First-principles data

one Ta atom adsorbed on the Au(111) slab with an applied equibiaxial tensile strain of 1.5%; RPBE (remark: not checked against measurements; the adatom is metastable, as it's lower once it enters or rearranges the surface); hopping diffusion barrier in the easiest direction: 0.106 eV; barrier for exchange with a surface atom: 0.020 eV
one Al atom adsorbed on the Co(0001) slab with an applied equibiaxial tensile strain of 3%; r²SCAN+rVV10 (remark: not checked against measurements); hopping diffusion barrier in the easiest direction: 0.153 eV
P adatom on single-layer 1T-SnS2; PBEsol (remark: the same calculation in r2SCAN+rVV10 missed its lab check on barriers); hopping diffusion barrier in the easiest direction: 0.544 eV
a single Pt adatom on monolayer MoSe2; HSE06//r²SCAN+rVV10 (remark: the same calculation in r2SCAN+rVV10 missed its lab check on barriers); hopping diffusion barrier in the easiest direction: 0.636 eV
a single Co adatom on two layers of pseudomorphic Ag on Mo(110); RPBE (remark: not checked against measurements; a lower site may have been missed; probably depends on the cell's size; the added element's arrangement is assumed); hopping diffusion barrier in the easiest direction: 0.191 eV
one Al atom adsorbed on the Cu(111) slab with an applied equibiaxial tensile strain of 3%; PBEsol (remark: not checked against measurements); hopping diffusion barrier in the easiest direction: 0.041 eV
one Au atom adsorbed on the Ag(111) slab with an applied equibiaxial tensile strain of 3%; r²SCAN+rVV10 (remark: not checked against measurements); hopping diffusion barrier in the easiest direction: 0.087 eV
single Rh adatom on Rh(111) at an N coverage of 0.25 ML; PBEsol (remark: not checked against measurements; the search for paths was incomplete; the added element's arrangement is assumed); hopping diffusion barrier in the easiest direction: 0.805 eV
isolated P adatom on clean β-Mo2N(001); r²SCAN+rVV10 (remark: this method missed its lab check on barriers; the slab's magnetism may be an artefact); hopping diffusion barrier in the easiest direction: 2.274 eV
isolated N adatom on Re(0001); r²SCAN+rVV10 (remark: this method missed its lab check on barriers); hopping diffusion barrier in the easiest direction: 0.581 eV
Pt/RuAl(110) (single adatom, bare surface); r²SCAN+rVV10 (remark: this method missed its lab check on barriers; the program warned about an electronic state; the slab's magnetism may be an artefact); hopping diffusion barrier in the easiest direction: 0.612 eV
a single Pb adatom on TiN(111), with a full layer of NH in the places of the next N; r²SCAN+rVV10 (remark: this method missed its lab check on barriers; an idealized termination); hopping diffusion barrier in the easiest direction: 0.396 eV
single cobalt adatom on platinum (111) subjected to 3% in-plane biaxial compression; RPBE (remark: not checked against measurements); hopping diffusion barrier in the easiest direction: 0.163 eV
one Ta atom adsorbed on the Ir(111) slab with an applied equibiaxial tensile strain of 1.5%; r²SCAN+rVV10 (remark: not checked against measurements); hopping diffusion barrier in the easiest direction: 0.591 eV
Au adatom on single-layer 1T-PtS2; r²SCAN+rVV10 (remark: this method missed its lab check on barriers; may depend on the cell and k-mesh); hopping diffusion barrier in the easiest direction: 0.175 eV